Q: What does r²SCAN ΔSCF on r²SCAN+rVV10 geometries give for a surface Ti atom (bonded to 5 N, and to F of the adsorbate; 0.1 Å above the adsorbate-free surface's top heavy atom) beside adsorbed atomic F on bare TiN (100) substrate (at a coverage of 0.86/nm²) (remark: its lab check passed, but had no case like this)?
A: The core-level Ti 2p3/2 binding-energy shift (relative to the substrate's own line) is 0.89 eV, the initial-state part of the Ti 2p3/2 shift (relative to the substrate's own line) is 0.87 eV and the final-state (screening) part of the Ti 2p3/2 shift (relative to the substrate's own line) is 0.02 eV.

Q: What does r²SCAN ΔSCF on r²SCAN+rVV10 geometries give for a surface Ti atom (bonded to 8 Si, and to C of the adsorbate; 0.1 Å above the adsorbate-free surface's top heavy atom) beside intact adsorbed HfCp(NMe2)3 on bare C54-TiSi2(001) (coverage 0.64 per nm²) (remark: its lab check passed, but had no case like this; the thin slab distorts; the surface is metastable, as it has a lower form; partly dissociated, with a bond stretched by over 18%)?
A: The core-level Ti 2p3/2 binding-energy shift (relative to the substrate's own line) is 0.62 eV, the initial-state part of the Ti 2p3/2 shift (relative to the substrate's own line) is 0.96 eV and the final-state (screening) part of the Ti 2p3/2 shift (relative to the substrate's own line) is -0.34 eV.

Q: What does PBEsol ΔSCF on r²SCAN+rVV10 geometries give for a surface Ti atom (bonded to 5 O, and to N of the adsorbate; 1.4 Å below the adsorbate-free surface's top heavy atom) beside reacted Hf(NMe2)4 (turned into C8H25HfN4 (with H from the slab, on O and Ti)) on hydroxylated anatase TiO₂(001) surface (4.7 terminal OH/nm²) (at a coverage of 0.78/nm²) (remark: its lab check passed, but had no case like this; the real surface's full reconstruction is left out; other products may be lower; less sure, as electrons probably drifted into a level that the hole pulls down; less sure for a transition metal in a compound)?
A: The core-level Ti 2p3/2 binding-energy shift (relative to the substrate's own line) is -0.29 eV.

Task: estimate the RPBE ΔSCF on r²SCAN+rVV10 geometries result for a surface Ti atom (bonded to 5 C; 0.1 Å below the surface's top heavy atom; one of 13 alike) of bare TiC(100) (remark: its lab check passed, but had no case like this).
Answer: core-level Ti 2p3/2 binding-energy shift (relative to the substrate's own line) -0.18 eV